DFT results

| Formula | Space group | System | Method | Defect formation energy [eV] |
|---|---|---|---|---|
| Ba2Cu2SSe2 | C2/m | neutral selenium-on-sulfur antisite defect, pure-element reservoirs, 28-atom supercell | HSE06 hybrid DFT | 0.41 |